Simulation summary

[PBEsol] L12 TaRh3, Cd-on-Ta substitution (CdTa), 1 in every 8 substituted: electronic density of states near the Fermi level (within about 0.4 eV) = 0.703 states/eV per atom
[rMGGAC] V2MnCo9 (P4/mmm, #123) (remark: doubtful): electronic density of states near the Fermi level (within about 0.4 eV) = 0.870 states/eV per atom, spin polarization near the Fermi level = -1.27 %, largest on-site spin moment = 3.181 Bohr magnetons
[PBEsol] HfTaZr (P3m1, #156): electronic density of states near the Fermi level (within about 0.4 eV) = 1.331 states/eV per atom
[rev-vdW-DF2] CuAl4 (I4/mmm, #139), Ge-on-Al substitution (GeAl) (next to 8 Al and 4 Cu), dopant: Ge, 5%: electronic density of states near the Fermi level (within about 0.4 eV) = 0.323 states/eV per atom
[rev-vdW-DF2] TiPtCu4 (F-43m, #216), Hf-on-Ti substitution (HfTi), 1 in every 4 substituted: electronic density of states near the Fermi level (within about 0.4 eV) = 0.480 states/eV per atom
[r²SCAN+SOC] cubic TaC, Bi-on-Ta substitution (BiTa), 1 in every 27 substituted: electronic density of states near the Fermi level (within about 0.4 eV) = 0.259 states/eV per atom
[r2SCAN] Zn3Al (I4/mmm, #139), neutral Al vacancy (VAl), 32-atom simulation cell: electronic density of states near the Fermi level (within about 0.4 eV) = 0.310 states/eV per atom
[PBEsol] TiNb2Mo5 (I4/mmm, #139), Ta-on-Ti substitution (TaTi), 1 in every 4 substituted: electronic density of states near the Fermi level (within about 0.4 eV) = 0.711 states/eV per atom
[LDA] LiTl2TiCl6 (R-3, #148), neutral Tl vacancy (VTl), 40-atom simulation cell: electronic density of states near the Fermi level (within about 0.4 eV) = 0.433 states/eV per atom, spin polarization near the Fermi level = 82.67 %, net magnetic moment of the simulation cell (spin only) = 2.966 Bohr magnetons, largest on-site spin moment = 0.756 Bohr magnetons
[LDA] SrZnSn (P63/mmc): electronic density of states near the Fermi level (within about 0.4 eV) = 0.312 states/eV per atom
[GFN1-xTB (tight binding)] Ge7SiC4 (P3m1): electronic density of states near the Fermi level (within about 0.4 eV) = 0.173 states/eV per atom
[HSEsol] HfGa2-type TiAl2, Zn-on-Ti substitution (ZnTi), 1 in every 8 substituted: electronic density of states near the Fermi level (within about 0.4 eV) = 0.330 states/eV per atom
[LDA] MgZrPd2 (Cmcm, #63): electronic density of states near the Fermi level (within about 0.4 eV) = 0.634 states/eV per atom
[PBEsol] Sr2In3 (Fdd2, #43), neutral In vacancy (VIn) (10-fold site), 30-atom simulation cell: electronic density of states near the Fermi level (within about 0.4 eV) = 0.587 states/eV per atom
[HSEsol] Rh6In3B2Sn2 (P-62m, #189), neutral In vacancy (VIn), 26-atom simulation cell: electronic density of states near the Fermi level (within about 0.4 eV) = 0.299 states/eV per atom
[TM] CeNiB4 (I4/mmm), Ba substituting for Ce (21-fold site), 1 in 4: electronic density of states near the Fermi level (within about 0.4 eV) = 0.864 states/eV per atom
[PBEsol+SOC] PuNiGa (P31m), Ta substituting for Pu, 1 in 9 (remark: not the ground state): electronic density of states near the Fermi level (within about 0.4 eV) = 1.704 states/eV per atom, net magnetic moment of the simulation cell (spin only) = 35.27 Bohr magnetons, largest on-site spin moment = 4.456 Bohr magnetons, maximum absolute m_orb over all atomic sites = 2.683 Bohr magnetons
[PBEsol] Zr3B4 (Immm): electronic density of states near the Fermi level (within about 0.4 eV) = 0.444 states/eV per atom
[r2SCAN] LaRuPd2Al4 (R-3m), neutral Al-on-La antisite, 32-atom cell: electronic density of states near the Fermi level (within about 0.4 eV) = 0.409 states/eV per atom
[HISS] Nb3S4 (P6_3/m, #176), Ir-on-Nb substitution (IrNb), 1 in every 12 substituted: electronic density of states near the Fermi level (within about 0.4 eV) = 0.220 states/eV per atom
[PBEsol] In3AlN2AsP (P1, #1): electronic density of states near the Fermi level (within about 0.4 eV) = 0.063 states/eV per atom, mixing enthalpy with respect to Pm In3AlN2As2 and Pm In3AlN2P2 = 3.166 meV per atom
[HSE06] AgCu2SbSe4 (I-42m, #121), neutral Sb-on-Se antisite defect (SbSe), 32-atom simulation cell: electronic density of states near the Fermi level (within about 0.4 eV) = 0.215 states/eV per atom
[LDA] ordered Zr0.5Ti0.5N (P4mm, #99): electronic density of states near the Fermi level (within about 0.4 eV) = 0.402 states/eV per atom
[r2SCAN] Ti4Cr3N7 (I4mm, #107) (remark: not the ground state): electronic density of states near the Fermi level (within about 0.4 eV) = 0.326 states/eV per atom, spin polarization near the Fermi level = -5.88 %, largest on-site spin moment = 2.668 Bohr magnetons